First-principles data

hybrid DFT (HSE06) predicts that Re_Si in 4H-carborundum (4H polytype, charge +2, spin 1/2, on the quasi-cubic site of Si, about C1 symmetry, nucleus: Si with 4 C at 1.87 to 1.94 Å, 3.18 Å from the atom with the most spin) (remark: the isotropic part lacks core polarization) has an A_iso(²⁹Si) of -28.7 MHz and an axial component b of the ²⁹Si hyperfine tensor (A∥ = a + 2b) of -2.95 MHz.
DD-PBE0 on HSE06 geometries gives the S_Si–As_Si complex in diamond cubic elemental silicon (charge 0, spin 1/2, about Cs symmetry, nucleus: Si with 4 Si at 2.35 to 2.37 Å, 3.75 Å from the atom with the most spin, mean of 2 alike) (remark: the cell is far too small for this state; the isotropic part lacks core polarization) an A_iso(²⁹Si) of -17.3 MHz and an axial component b of the ²⁹Si hyperfine tensor (A∥ = a + 2b) of -0.82 MHz.